Calculated properties

compound, system, functional, remark, "surface binding energy of the adsorbate, E_b (negative if bound) [eV]"
Rh(acac)3 on the B-covered Rh(211) surface (B coverage 11.2 nm⁻²), "1.78 nm² cell, acac: acetylacetonate", optB88-vdW//rev-vdW-DF2, the same calculation in rev-vdW-DF2 missed its lab check on clean surfaces; the surface itself rearranges, -2.72